{"formula": "CoMn(PO4)2", "sg": "P21/m", "xc": "r2SCAN+U", "bulk elastic modulus [GPa]": 67}
{"formula": "BaSnS3", "sg": "Pnma", "xc": "r2SCAN+rVV10", "bulk elastic modulus [GPa]": 56}